HSE predicts that ordered Sc0.5Al0.25Ga0.25N (R3m) has a computed minimum direct band gap of 2.619 eV.